Computed values

According to TASK, rhombohedral NaAg2AlCl6 [R3] (biaxially strained by +2.4% in the (10-10) plane, cell otherwise fixed) has a calculated smallest direct gap of 4.619 eV. In the lab, unstrained S (octahedral (orthorhombic), Fddd) shows a density of 2.07 g/cm³ (273 K). At the HSE06+D3 level, monoclinic S [C2/c] ((100) biaxial strain, ε = -1.5%) shows a lattice constant a of 12.99 Å, a lattice constant b of 10.37 Å, a lattice constant c of 8.581 Å, a density of 1.928 g/cm³, a mean distance to the nearest neighbour of 2.026 Å and a shortest distance from S to its first shell of neighbours of 2.020 Å.